Computed values

According to r2SCAN, an O atom (bonded to 1 In and 3 Zn; 2.90 Å from the defect) at interstitial H (charge -1; as H on metal; nearest metals In at 2.0 Å, In at 2.0 Å, Zn at 2.4 Å, Zn at 2.9 Å and In at 3.1 Å) in a-InGaZnO₄ at a low density of 5.53 g/cm³ (remark: such values missed their lab check; a learned potential made the glass; usually not the lowest form at this charge) has a ¹⁷O C_Q of 2.68 MHz and an asymmetry parameter η of the electric field gradient tensor of 0.75.